According to DFT-LDA, rhombohedral Cr2 Te3 in #148 (+3.6% [0001] uniaxial strain) has a strain averaged over the two transverse directions of -1.074 %.